First-principles data

WIr2Al8 (Immm), (001) surface, 16.5 Å film by PBEsol → WF 4.78 eV
Ti8C5O3 (R-3m), neutral Ti vacancy (next to 4 C and 2 O), 32-atom cell by vdW-DF-cx → mean density of states in a window of roughly ±0.4 eV centred on E_F 0.325 states/eV per atom
BaCaAu2As2 (P-3m1), neutral Ca-on-Ba antisite, 24-atom cell by vdW-DF3-opt1 → computed energy gap between occupied and unoccupied states 0.000 eV
TiPd8 (I4/mmm), (001) surface, 5.8 Å film by PBEsol → mean density of states in a window of roughly ±0.2 eV centred on E_F 1.013 states/eV per atom
3R-tungsten(IV) sulfide (R3m), free-standing 2D crystal, 4-layer slab by TASK → computed minimum direct band gap 1.924 eV; vs experiment: bulk WS2 (3R, R3m): smallest direct gap 2.06 eV (77 K, A exciton transition energy, exciton binding not added)
Y6ZnSe5 (C2/m), (010) surface, 6.1 Å film by HSE06 → computed electronic band gap 0.00 eV
VNICl3, S on the Cl site (site 3 of 3) in a sheet, 16.7% S doping by PBEsol (remark: doubtful) → WF 6.40 eV
monoclinic scandium indium aluminum nitride (ScInAlN3) (C2/c), (0 1 0) surface plane, 14.0 Å thick film by r2SCAN → E_vac − E_CBM 4.68 eV
rhombohedral LaFAt2 (R3m), free-standing 2D crystal, 2-layer slab by rVV10 → computed electronic band gap 1.97 eV
AgHg2InSe2S2 (Fmm2) by r2SCAN → formation energy -0.38 eV/atom
Sn5Ge8Si (Cm), neutral Ge vacancy (site 6 of 8), 42-atom cell by r2SCAN → mean density of states in a window of roughly ±0.4 eV centred on E_F 0.168 states/eV per atom
tetragonal intermetallic TaRu2(0 0 1) surface (I4_1/amd), 18.0 Å thick film by HSE06 → WF 5.03 eV